[HSE06 ΔSCF on r2SCAN+rVV10 geometries] non-crystalline SiO2 carrying 4.1 fluorine atoms per nm² of surface, surface Si atom (bonded to 4 O, and to N of the adsorbate; 1.2 Å below the adsorbate-free surface's top heavy atom) beside intact adsorbed Hf(NEt2)4, adsorbate coverage of 0.69 per nm² (remark: its lab check passed, but had no case like this; one small patch, and a learned potential made the glass; the surface is metastable, as it has a lower form): Si 2p3/2 binding energy (referenced to the vacuum level of the adsorbate-free surface, calibrated to one measured line) = 109.12 eV, Si 2p3/2 BE shift from the substrate signal = -0.45 eV